Computed values

Calculations on a neutral interstitial carbon atom (C_i) in Au7AgGa2Sb2 in I4/mmm, No. 139 (24-atom cell, from the pure elements) with GGA-PBEsol yield a defect formation energy of 3.09 eV. Calculations on substitutional yttrium on the hafnium site (Y_Hf) in Hf4Ru7Ge6 in Im-3m, No. 229 (1 in 8) with HSE yield a substitution energy of 0.19 eV. Calculations on Hf2B3 in Cmcm, No. 63 with r²SCAN yield an energy of formation of -0.95 eV/atom. Calculations on the (110) surface of Pt3Ag7 in Pmm2 (4.6 Å film) with r²SCAN yield a surface energy of 1.15 J/m2. With HSE, we obtain for the (111) surface of L12 MgPt3 (6.8 Å film) (remark: doubtful: it includes the strain energy of another functional's geometry) a surface energy of 1.68 J/m2. Calculations on K3NiO2 in P41212 with AM05 yield a largest spin moment on one atom of 0.741 μB. Calculations on the (11-20) surface of Ba2CaAu in R3m, No. 160 (6.7 Å film) with SOGGA yield a density of states within about 0.2 eV of the Fermi level of 1.302 states/eV per atom. Calculations on a neutral missing silicon atom (V_Si) in Cu2HgSiSe2Te2 in Fmm2, No. 42 (32-atom cell) with GGA-PBEsol yield a density of states within about 0.4 eV of the Fermi level of 0.445 states/eV per atom. Calculations on neutral interstitial fluorine (F_i) in Tl2PdCuF6 in I4/mmm, No. 139 (30-atom cell, from the pure elements) with r²SCAN (remark: doubtful: it includes the strain energy of another functional's geometry) yield a defect formation energy of -0.19 eV. With r²SCAN, we obtain for substitutional calcium on the magnesium site (Ca_Mg) (site 2 of 2) in MgS in Pmmn, No. 59 (1 in 24) a substitution energy of -0.84 eV. With r²SCAN, we obtain for the (111) surface of Sc6Ga2N in Fm-3m, No. 225 (15.0 Å film) a surface energy of 1.36 J/m2. Calculations on TaNb4Ti2C7 in R-3m with AM05 yield a density of states within about 0.4 eV of the Fermi level of 0.327 states/eV per atom. Calculations on the (100) surface of In5P3Sb2 in C2, No. 5 (19.4 Å film) with DFT-LDA yield an ionization energy of 4.37 eV. Calculations on the (100) surface of MoNi8 in I4/mmm, No. 139 (11.2 Å film) with r²SCAN (remark: doubtful: the cells may be in different spin or electronic states, so their differences needn't come from the stated change) yield a density of states within about 0.2 eV of the Fermi level of 1.560 states/eV per atom. Calculations on the (100) surface of BaAg2BSe4 in I-42m (13.6 Å film) with HSE (remark: doubtful: it includes the strain energy of another functional's geometry) yield a surface energy of 0.35 J/m2. Calculations on a (100) film of Ta4N5 (about 14 Å thick, with O for the outermost N) with r²SCAN yield a work function of 3.12 eV. Calculations on a two-dimensional (2D) nanosheet of MgCd2Cl6 in C2/m, No. 12 (3 layers) with r2SCAN+D3(BJ) yield an ionization energy of 8.28 eV. Calculations on Ta4Nb5 in P-3m1, No. 164 with r²SCAN yield a density of states within about 0.4 eV of the Fermi level of 1.327 states/eV per atom. With r²SCAN, we obtain for substitutional chromium on the silicon site (Cr_Si) in ZnSiO3 ilmenite (1 in 8) a theoretical widest gap near the Fermi level of 2.624 eV and a theoretical gap between filled and empty levels of 0.000 eV. Calculations on the (110) surface of B2 BeCu (9.4 Å film) with r²SCAN yield a work function of 5.20 eV. With HISS, we obtain for the (001) surface of Ba2SnTe3 in C2/c, No. 15 (9.0 Å film) an ionization energy of 4.31 eV. With GGA-PBEsol, we obtain for CdSn4Te5 in I4, No. 79 a volume of 30.2 Å³/atom. Calculations on a (100)-cut slab of Pt8Al (about 8 Å thick ({110} on the underlying cubic axes)) with TM yield a density of states within about 0.2 eV of the Fermi level of 1.188 states/eV per atom. Calculations on K3ScF6 in C2/m, No. 12 with GGA-PBEsol (remark: doubtful) yield a hole mass (harmonic mean over directions) of 6.859 m_e. With HSE, we obtain for a neutral Bi-on-Y antisite (11-fold site) in Y6CuBi2 in P31m (27-atom cell) a density of states within about 0.4 eV of the Fermi level of 0.583 states/eV per atom, a spin polarisation near the Fermi level of 11.91 %, a net spin moment of the cell of 10.55 μB and a largest spin moment on one atom of 0.465 μB. Calculations on substitutional tellurium on the iodine site (Te_I) in Na2TcI6 in R-3, No. 148 (1 in 24) with HSE (remark: doubtful: the cells may be in different spin or electronic states, so their differences needn't come from the stated change) yield a density of states within about 0.4 eV of the Fermi level of 0.415 states/eV per atom. With r²SCAN, we obtain for the (100) surface of HfCu2Si2 in I4/mmm, No. 139 (5.5 Å film) a mean distance to the nearest neighbour of 2.396 Å, a distance between the film's outermost nuclei of 4.015 Å and a shortest distance between two atoms of 2.286 Å. Calculations on a neutral missing lanthanum atom (V_La) in CaLaN4 in C2, No. 5 (24-atom cell) with r²SCAN yield a density of states within about 0.4 eV of the Fermi level of 0.436 states/eV per atom. Calculations on La3Pd2Ge2 in Immm, No. 71 with GGA-PBEsol yield a density of states within about 0.4 eV of the Fermi level of 0.856 states/eV per atom. With r²SCAN, we obtain for NaYTl2Cl6 in R-3, No. 148 a theoretical band gap of 4.63 eV. Calculations on the (010) surface of In3Ga2As3Sb2 in Imm2, No. 44 (6.5 Å film) with r²SCAN yield an ionization energy of 4.60 eV. Calculations on the (11-20) surface of AgInTe2 in P3m1, No. 156 (4.6 Å film) with DFT-LDA yield an ionization energy of 5.56 eV.